Simulation summary

| formula | symmetry | system | method | remark | result |
|---|---|---|---|---|---|
| C8H10ClN3O | P-1 | - | rVV10 | without LO-TO splitting | top zone-centre optical mode 3437 cm-1 |
| Rb2NaZnF6 | Fm-3m, cubic | - | HSE | - | theoretical bandgap 0.00 eV |
| AgInTe2 | P21, monoclinic | - | HSE | - | median optical transition energy E_med 4.056 eV |
| Ba2GaSe4 | P21/c | - | GGA-PBEsol | - | formation enthalpy -1.45 eV per atom |
| ZrCdMg2 | P4/mmm, tetragonal | - | PET-MAD-S 1.6 (machine-learned potential) | - | VRH shear modulus G 23.85 GPa; Hill Young's modulus E_H 63.30 GPa; C11 74.02 GPa; C12 65.92 GPa; C13 48.80 GPa; C33 76.43 GPa |
| MgSnP2O8 | C2/m | +0.5% biaxial strain in the (010) plane | r²SCAN | - | volume 11.4 A^3/atom |
| Ag2FeGeSe4 | Pmn21, orthorhombic | - | optB88-vdW | not the ground state | theoretical bandgap 0.00 eV |
| Sc4Au3Cu | P4/mmm, tetragonal | +1.5% biaxial strain in (001), no Poisson relaxation | GGA-PBEsol | - | density of states within about 0.2 eV of the Fermi energy 0.768 states/eV per atom; average of the two in-plane principal stresses (tension taken as positive) 3.469 GPa |
| LiSr2AuO4 | P4/mmm | - | HSE | - | volume 13.9 A^3/atom |
| MnFe2Co3 | C2/m, monoclinic | - | r²SCAN | - | net spin moment 2.38 μ_B/atom |
| ordered MnAl0.5In0.5 | P4/mmm, tetragonal | - | GGA-PBEsol | without LO-TO splitting | top zone-centre optical mode 303 cm-1 |
| simple cubic As | - | - | GGA-PBEsol | - | density of states within about 0.2 eV of the Fermi energy 0.407 states/eV per atom; average v_F 16.66 10⁵ m/s |